Calculated properties

r²SCAN gives orthorhombic MnAuHg (space group Amm2) a crystal density of 13.22 g/cm^3, an E_hull (compound itself excluded from the hull) of 88 meV/atom, a cohesive energy of 2.50 eV/atom and a density of states at the Fermi level of 0.35 per eV per atom.

r²SCAN gives tetragonal Co₂TaGe (space group I4/mmm) a crystal density of 11.93 g/cm^3, an E_hull (compound itself excluded from the hull) of 183 meV/atom, a cohesive energy of 5.50 eV/atom and a density of states at the Fermi level of 0.47 per eV per atom.

r²SCAN gives cubic Sc₃MgCu₄ (space group Im-3m) a crystal density of 5.17 g/cm^3, an E_hull (compound itself excluded from the hull) of 45 meV/atom, a cohesive energy of 3.87 eV/atom and a density of states at the Fermi level of 0.67 per eV per atom.

r²SCAN predicts that orthorhombic Cu₆PdO₈ (space group Immm) has a crystal density of 6.01 g/cm^3, an E_hull (compound itself excluded from the hull) of 29 meV/atom, a cohesive energy of 4.03 eV/atom and a density of states at the Fermi level of 0.26 per eV per atom.

r²SCAN gives hexagonal CaMg₃₄B₇₀ (space group P6/m) a crystal density of 2.67 g/cm^3, an E_hull (compound itself excluded from the hull) of 19 meV/atom, a cohesive energy of 4.88 eV/atom and a density of states at the Fermi level of 0.22 per eV per atom.

r²SCAN gives tetragonal ZnAl₂SnP₄ (space group I-42m) a crystal density of 3.49 g/cm^3, an E_hull (compound itself excluded from the hull) of 3 meV/atom and a cohesive energy of 3.69 eV/atom.

r²SCAN predicts that orthorhombic ZnAl₂SiN₄ (space group Pnma) has a crystal density of 4.02 g/cm^3 and a cohesive energy of 5.34 eV/atom.

r²SCAN+rVV10 predicts that CuIn5Se4S4 (space group F-43m) has a crystal density of 5.44 g/cm^3, an E_hull (compound itself excluded from the hull) of 23 meV/atom and a cohesive energy of 3.56 eV/atom.

r²SCAN gives NiAs-type MgSe (space group P63/mmc) a crystal density of 4.19 g/cm^3, an E_hull (compound itself excluded from the hull) of 25 meV/atom and a cohesive energy of 3.57 eV/atom. Experiment gives MgSe (phase not stated) a cohesive energy of 662 kJ/mol (heats of formation). Experiment gives MgSe (rock salt, Fm-3m) a density of 4.21 g/cm³.

r²SCAN gives monoclinic Zr₇VNi₈As₈ (space group Pm) a crystal density of 8.05 g/cm^3, an E_hull (compound itself excluded from the hull) of 29 meV/atom, a cohesive energy of 5.25 eV/atom and a density of states at the Fermi level of 0.46 per eV per atom.

r²SCAN gives triclinic K₂Ca₄Si₈O₂₁ (space group P-1) a crystal density of 2.76 g/cm^3, an E_hull (compound itself excluded from the hull) of -3 meV/atom and a cohesive energy of 6.16 eV/atom.

r²SCAN gives Fe6GeSb3 (space group Cmcm) a crystal density of 7.93 g/cm^3, an E_hull (compound itself excluded from the hull) of 169 meV/atom, a cohesive energy of 3.82 eV/atom and a density of states at the Fermi level of 0.51 per eV per atom.

r²SCAN predicts that rhombohedral Cu₅Ge₂ (space group R-3m) has a crystal density of 8.11 g/cm^3, an E_hull (compound itself excluded from the hull) of 112 meV/atom, a cohesive energy of 3.78 eV/atom and a density of states at the Fermi level of 0.35 per eV per atom.

r²SCAN+rVV10 gives B2TeF6 (space group P21) a crystal density of 2.91 g/cm^3, an E_hull (compound itself excluded from the hull) of 40 meV/atom and a cohesive energy of 4.91 eV/atom.

r²SCAN+rVV10 gives monoclinic scandium(III) telluride (space group C2/m) a crystal density of 5.28 g/cm^3, an E_hull (compound itself excluded from the hull) of 44 meV/atom and a cohesive energy of 4.59 eV/atom. Experimentally, Sc2Te3 (hexagonal) has a density of 5.29 g/cm³ (298 K). Experimentally, Sc2Te3 (phase not stated) has a cohesive energy of 4.38 eV per atom (heats of formation).

LDA gives rhombohedral LaCu₄P₂ (space group R-3m) a crystal density of 7.48 g/cm^3 and a density of states at the Fermi level of 0.21 per eV per atom.

r²SCAN gives ScFe2Co4Pt9 (space group P4/mmm) a crystal density of 15.75 g/cm^3, an E_hull (compound itself excluded from the hull) of 53 meV/atom, a cohesive energy of 5.62 eV/atom and a density of states at the Fermi level of 0.66 per eV per atom.

r²SCAN+U predicts that orthorhombic CsCuMo₃O₁₀ (space group Pnma) has a crystal density of 4.61 g/cm^3 and an E_hull (compound itself excluded from the hull) of 1 meV/atom.

r²SCAN predicts that monoclinic Ti₁₂O₂₃(O₂) (space group Cm) has a crystal density of 3.92 g/cm^3, an E_hull (compound itself excluded from the hull) of 38 meV/atom and a cohesive energy of 6.64 eV/atom.

r²SCAN+D4 predicts that ZnTa2F12 (space group R-3) has a crystal density of 5.36 g/cm^3 and an E_hull (compound itself excluded from the hull) of -32 meV/atom.

r²SCAN gives orthorhombic RaAg₂GeS₄ (space group I222) a crystal density of 5.35 g/cm^3, an E_hull (compound itself excluded from the hull) of -33 meV/atom and a cohesive energy of 3.76 eV/atom.

r²SCAN predicts that Ta6S (space group C2/c) has a crystal density of 15.15 g/cm^3, an E_hull (compound itself excluded from the hull) of -1 meV/atom, a cohesive energy of 7.56 eV/atom and a density of states at the Fermi level of 0.55 per eV per atom. Experiment gives it a density of 15.18 g/cm³ (X-ray density).

r²SCAN predicts that wurtzite ZnO (space group P63mc) has a crystal density of 5.70 g/cm^3, an E_hull (compound itself excluded from the hull) of -968 meV/atom and a cohesive energy of 3.77 eV/atom. Experimentally, it has a density of 5.66 g/cm³ (zincite, 293 K) and a cohesive energy of 3.78 eV per atom (heats of formation).

r²SCAN gives tetragonal LaScGe (space group I4/mmm) (no spin) a crystal density of 5.48 g/cm^3, a cohesive energy of 4.75 eV/atom and a density of states at the Fermi level of 1.232 per eV per atom.